* an isolated pair of neutral Se and Bi atoms, lowest electronic state found, head-on collision, by centre-of-mass energy: scalar-relativistic Hartree-Fock (remark: not checked against measurements; lacks spin-orbit coupling, which matters here) apsis of the collision at 1 eV 2.094 Å, apsis of the collision at 3 eV 1.977 Å, apsis of the collision at 10 eV 1.765 Å, apsis of the collision at 30 eV 1.518 Å, apsis of the collision at 100 eV 1.219 Å
* B–Fe pair (neutral atoms, isolated), lowest electronic state found, head-on collision, by centre-of-mass energy: scalar-relativistic LDA (remark: not checked against measurements) apsis of the collision at 1000 eV 0.3121 Å, apsis of the collision at 3000 eV 0.1916 Å
* Rb–Cs pair (neutral atoms, isolated), lowest electronic state found, head-on collision, by centre-of-mass energy: scalar-relativistic PBE0 (remark: not checked against measurements) apsis of the collision at 1000 eV 0.702 Å, apsis of the collision at 3000 eV 0.4935 Å
* an isolated pair of neutral Mg and Ir atoms, lowest electronic state found, head-on collision, by centre-of-mass energy: scalar-relativistic PBE0 (remark: not checked against measurements; lacks spin-orbit coupling, which matters here) apsis of the collision at 1 eV 1.859 Å, apsis of the collision at 3 eV 1.741 Å, apsis of the collision at 10 eV 1.530 Å, apsis of the collision at 30 eV 1.281 Å, apsis of the collision at 100 eV 1.013 Å
* Ar–Pt pair (neutral atoms, isolated), lowest electronic state found, head-on collision, by centre-of-mass energy: scalar-relativistic LDA (remark: not checked against measurements; lacks spin-orbit coupling, which matters here) apsis of the collision at 1 eV 1.830 Å, apsis of the collision at 3 eV 1.715 Å, apsis of the collision at 10 eV 1.536 Å, apsis of the collision at 30 eV 1.325 Å, apsis of the collision at 100 eV 1.069 Å
* an isolated pair of neutral Ar and Bi atoms, lowest electronic state found, head-on collision, by centre-of-mass energy: scalar-relativistic MP2 (remark: not checked against measurements; lacks spin-orbit coupling, which matters here) apsis of the collision at 1 eV 2.685 Å, apsis of the collision at 3 eV 2.266 Å, apsis of the collision at 10 eV 1.828 Å, apsis of the collision at 30 eV 1.510 Å, apsis of the collision at 100 eV 1.176 Å
* Rb–Sb pair (neutral atoms, isolated), lowest electronic state found, head-on collision, by centre-of-mass energy: scalar-relativistic ωB97M-V (remark: not checked against measurements) apsis of the collision at 1 eV 2.445 Å, apsis of the collision at 3 eV 2.184 Å, apsis of the collision at 10 eV 1.856 Å, apsis of the collision at 30 eV 1.554 Å, apsis of the collision at 100 eV 1.223 Å, apsis of the collision at 300 eV 0.943 Å
* Si–La pair (neutral atoms, isolated), lowest electronic state found, head-on collision, by centre-of-mass energy: scalar-relativistic r²SCAN (remark: not checked against measurements) apsis of the collision at 300 eV 0.808 Å, apsis of the collision at 1000 eV 0.562 Å, apsis of the collision at 3000 eV 0.3794 Å
* Mn–Pb pair (neutral atoms, isolated), lowest electronic state found, head-on collision, by centre-of-mass energy: scalar-relativistic LDA (remark: not checked against measurements; lacks spin-orbit coupling, which matters here) apsis of the collision at 1 eV 1.923 Å, apsis of the collision at 3 eV 1.835 Å, apsis of the collision at 10 eV 1.653 Å, apsis of the collision at 30 eV 1.428 Å, apsis of the collision at 100 eV 1.148 Å
* an isolated pair of neutral Ge and Kr atoms, lowest electronic state found, head-on collision, by centre-of-mass energy: scalar-relativistic PBE0 (remark: not checked against measurements) apsis of the collision at 1 eV 2.246 Å, apsis of the collision at 3 eV 1.987 Å, apsis of the collision at 10 eV 1.678 Å, apsis of the collision at 30 eV 1.392 Å, apsis of the collision at 100 eV 1.081 Å, apsis of the collision at 300 eV 0.827 Å
* an isolated pair of neutral Mg and Se atoms, lowest electronic state found, head-on collision, by centre-of-mass energy: scalar-relativistic Hartree-Fock (remark: not checked against measurements) apsis of the collision at 1000 eV 0.4684 Å, apsis of the collision at 3000 eV 0.309 Å
* Al–Co pair (neutral atoms, isolated), lowest electronic state found, head-on collision, by centre-of-mass energy: scalar-relativistic PBE0 (remark: not checked against measurements) apsis of the collision at 1 eV 1.699 Å, apsis of the collision at 3 eV 1.569 Å, apsis of the collision at 10 eV 1.357 Å, apsis of the collision at 30 eV 1.119 Å, apsis of the collision at 100 eV 0.875 Å, apsis of the collision at 300 eV 0.659 Å